Calculations on Sn at the Σ = 5 (310)[001] symmetric tilt grain boundary in bcc W (1.26 solute atoms per nm²) with r2SCAN (remark: this method missed its lab check) yield a most negative segregation energy among the sites, from the most stable site in bulk W (negative = attractive) of -1.03 eV.